First-principles data

CaO2 (I4/mmm); r2SCAN meta-GGA; cell volume per atom 12.0 Å³ per atom
NiGaSn (Cmce); r2SCAN meta-GGA; formation energy -0.15 eV/atom